DFT results

- orthorhombic intermetallic Ti5Ga (Cmmm): HSE06 hybrid DFT (remark: without LO-TO splitting) maximum zone-center phonon frequency (no LO-TO splitting) 273 1/cm
- LaAsO3 (R3m): SevenNet-0+D3(BJ) (machine-learned potential) (remark: without LO-TO splitting) maximum zone-center phonon frequency (no LO-TO splitting) 697 1/cm